DFT results

PBE gives Sn2S3Te (P3m1) (remark: doubtful: it includes the strain energy of another functional's geometry) a heat of formation of -0.23 eV/atom.
PBEsol predicts that Ba$_2$Fe$_2$OS$_2$F$_2$ (I4/mmm) (-2.4% [001] uniaxial strain) has a mean ε$_{trans}$ of 0.570 %.